AM05 run on Li₂Cu₂SeTe in P4mm, tetragonal, neutral Te monovacancy, 24-site supercell, all Δμ = 0 relative to the elemental phases (remark: doubtful: it includes the strain energy of another functional's geometry) finished: defect formation energy = 2.21 eV
PBE+D3(BJ) run on Bi₅SbTe₆ in P3m1, trigonal, neutral Te monovacancy (site 3 of 6), 36-site supercell, all Δμ = 0 relative to the elemental phases finished: defect formation energy = 1.95 eV
PET-OMat-S+D3(BJ) (machine-learned potential) run on LiC (lithium carbide) in Immm, orthorhombic, neutral H in an interstitial position, (001) biaxial strain ε = -1.2%, 32-atom cell, Li-rich limit finished: defect formation energy = 0.61 eV
r²SCAN run on Zr3Ta3Al2C4 in P-3m1, neutral Zr vacancy (6-fold site), 36-atom cell, from the pure elements finished: defect formation energy = 5.94 eV
PBEsol run on GaAl3N4 in P-43m, neutral Ga-on-Al antisite, 32-atom cell, from the pure elements finished: defect formation energy = 1.77 eV
SevenNet-l3i5 (machine-learned potential) run on tetragonal SrTiO₃ in I4/mcm, tetragonal, neutral Ti monovacancy, 40-site supercell, all Δμ = 0 relative to the elemental phases finished: defect formation energy = 14.31 eV
rev-vdW-DF2 run on Sc₂Ge₂Te₅ in P-3m1, trigonal, neutral Te monovacancy (next to 3 Ge and 3 Sc), 36-site supercell, all Δμ = 0 relative to the elemental phases finished: defect formation energy = 2.49 eV
PET-MAD-S 1.6 (machine-learned potential) run on ordered In₀.₈Ga₀.₂As in Cm, monoclinic, neutral As monovacancy (site 4 of 5), 30-site supercell, all Δμ = 0 relative to the elemental phases finished: defect formation energy = 2.61 eV
LDA run on ordered Ge₀.₂₅Si₀.₇₅ in R3m, rhombohedral, neutral Si monovacancy (next to 4 Si), 28-atom cell, Ge-rich growth conditions (remark: doubtful: it includes the strain energy of another functional's geometry) finished: defect formation energy = 3.04 eV
PBE run on Ge7Si in R3m, neutral Ge-on-Si antisite, 32-atom cell, Si-rich (remark: doubtful) finished: defect formation energy = -0.11 eV
SevenNet-l3i5 (machine-learned potential) run on HfZrCN in R3m, rhombohedral, neutral Zr monovacancy, 28-site supercell, all Δμ = 0 relative to the elemental phases finished: defect formation energy = 4.44 eV
LDA run on GeSc2SeTe3, neutral Te vacancy (site 2 of 3) in a sheet, 28-atom cell, from the pure elements (remark: doubtful: it includes the strain energy of another functional's geometry) finished: defect formation energy = 3.77 eV
PBE run on Mo in Im-3m, cubic, neutral H in an interstitial position, 32-site supercell, all Δμ = 0 relative to the elemental phases finished: defect formation energy = 0.63 eV
PET-OMat-S (machine-learned potential) run on Cs4Au6S5 in P31m, neutral Cs vacancy (13-fold site), 30-atom cell, from the pure elements finished: defect formation energy = 2.53 eV
PBE run on Sn2GeSiO8 in Cmm2, neutral Li interstitial, 24-atom cell, from the pure elements finished: defect formation energy = -0.55 eV
optB88-vdW run on PtCuAsS2 in Cmc21, neutral S vacancy (next to 1 As, 2 Cu and 1 Pt), 30-atom cell, from the pure elements (remark: doubtful: it includes the strain energy of another functional's geometry) finished: defect formation energy = 2.15 eV